First-principles data

At the r2SCAN level, a pair made of an O vacancy defect and a Sc vacancy defect in C-type scandium oxide (Sc site (6 × O, 2.08–2.16 Å), q = -1) (remark: such values missed their lab check, which had only other elements) shows an initial-state Sc 2p BE shift vs. pristine bulk (one atom, 2.7 Å from defect center) of -0.41 eV, an initial-state Sc 2p core-level binding-energy shift relative to the perfect crystal, averaged over 2 atoms 3.1 Å from the defect center of -0.06 eV, an initial-state Sc 2p BE shift vs. pristine bulk (one atom, 3.4 Å from defect center) of -0.50 eV, an initial-state Sc 2p BE shift vs. pristine bulk (one atom, 3.5 Å from defect center) of -0.39 eV, an initial-state Sc 2p core-level binding-energy shift relative to the perfect crystal, averaged over 2 atoms 3.8 Å from the defect center of -0.51 eV and an initial-state Sc 2p BE shift vs. pristine bulk (one atom, 4.0 Å from defect center) of -0.55 eV.